DFT results

wurtzite ZnO (P63mc, #186), defect pair of a Cu dopant on a Zn site and a native Zn interstitial, charge +1, atom: Zn with 4 O at 1.90 to 2.24 Å, 1 Cu at 2.27 Å and 2 Zn at 2.65 Å, part of the defect by r2SCAN -> ground-state q_Bader(Zn) 1.16 e, change in Zn Bader charge relative to the perfect crystal -0.11 e
InGaZnO4 (P2/m), Li on Zn's site, Ga and Zn ordered in rows, charge -1, atom: Zn with 5 O at 1.96 to 2.25 Å, 3.2 Å from the defect by r2SCAN -> ground-state q_Bader(Zn) 1.34 e, change in Zn Bader charge relative to the perfect crystal 0.01 e